First-principles data

Crystal & Symmetry & Case & Method & Remark & Result \\
\hline
NiAs-type PdSb & - & - & PBE & - & D(E) averaged from about 0.2 eV below to about 0.2 eV above E$_F$ 0.474 states/eV per atom \\
(110) Ge$_2$HfSi$_2$Ti surface & F222, orthorhombic & 6.6 Å slab & AM05 & - & D(E) averaged from about 0.2 eV below to about 0.2 eV above E$_F$ 0.467 states/eV per atom \\
lautite (CuAsS) & Pnma & (001) surface, 5.5 Å film & PBE & - & D(E) averaged from about 0.2 eV below to about 0.2 eV above E$_F$ 0.323 states/eV per atom \\
CSTiZr & R3m, rhombohedral & - & PBE & - & D(E) averaged from about 0.2 eV below to about 0.2 eV above E$_F$ 0.386 states/eV per atom; mean magnitude of the group velocity on the Fermi surface 2.986 10⁵ m/s \\
BrOV & Pmmn, orthorhombic & two-dimensional (2D) nanosheet, N = 2 layers & PBE+D3(BJ) & - & D(E) averaged from about 0.2 eV below to about 0.2 eV above E$_F$ 0.772 states/eV per atom; spin polarisation near the Fermi level 100 %; largest atomic spin magnetic moment 1.498 Bohr magnetons \\
Ru$_2$TaTi & P4/mmm, tetragonal & - & LDA (VWN) & - & D(E) averaged from about 0.2 eV below to about 0.2 eV above E$_F$ 0.842 states/eV per atom; mean magnitude of the group velocity on the Fermi surface 2.947 10⁵ m/s \\
Cu & Fm-3m & (111) surface, 16.5 Å film & PBE+D3 & - & D(E) averaged from about 0.2 eV below to about 0.2 eV above E$_F$ 0.300 states/eV per atom \\
Al & - & (110) film, about 10 Å thick & LDA (VWN) & - & D(E) averaged from about 0.2 eV below to about 0.2 eV above E$_F$ 0.517 states/eV per atom \\
ScSe & - & (001) surface slab, film thickness ~8 Å & PBEsol & - & D(E) averaged from about 0.2 eV below to about 0.2 eV above E$_F$ 0.530 states/eV per atom \\
(100) tetragonal C$_2$La surface & I4/mmm, tetragonal & 3.9 Å slab & PBEsol & - & D(E) averaged from about 0.2 eV below to about 0.2 eV above E$_F$ 0.334 states/eV per atom \\
HfSnSe4 & P2/m & sheet, 3 layers & r2SCAN+rVV10 & - & D(E) averaged from about 0.2 eV below to about 0.2 eV above E$_F$ 0.191 states/eV per atom \\
PtGa & P213 & - & PBEsol & - & D(E) averaged from about 0.2 eV below to about 0.2 eV above E$_F$ 0.217 states/eV per atom \\
AgInSn & Cm, monoclinic & - & PBEsol & - & D(E) averaged from about 0.2 eV below to about 0.2 eV above E$_F$ 0.420 states/eV per atom \\
(10-10) In$_6$PSb$_5$ surface & P-3m1, trigonal & 3.7 Å slab & PBEsol & doubtful & D(E) averaged from about 0.2 eV below to about 0.2 eV above E$_F$ 0.610 states/eV per atom \\
(0001) Bi$_8$PdPt$_3$ surface & R-3, rhombohedral & 11.7 Å slab & PBE & - & D(E) averaged from about 0.2 eV below to about 0.2 eV above E$_F$ 0.537 states/eV per atom \\
Ti2BC & P21/m & (100) surface, 8.7 Å film & PBE & - & D(E) averaged from about 0.2 eV below to about 0.2 eV above E$_F$ 0.359 states/eV per atom \\